hexagonal Zr₂Fe₃Si [P6₃/mmc] by DFT-PBE -> magnetic moment per atom 0.7 μB/atom
triclinic Hg₂O [P-1] by r2SCAN+rVV10 -> magnetic moment per atom 0.0 μB/atom